First-principles data

rev-vdW-DF2 predicts that Ti(NH3)I4* on N/Ti-terminated TiN(100) has a d(Ti_ads–N_surf), shortest of 2.10 angstrom, a shortest Ti(adsorbate)–Ti(surface) bond length of 3.16 angstrom, a d(I_ads–Ti_surf), shortest of 2.87 angstrom, an intra-adsorbate Ti–I bond length of 2.83 angstrom, an intra-adsorbate Ti–N bond length of 2.34 angstrom and an intra-adsorbate N–H bond length of 1.02 angstrom.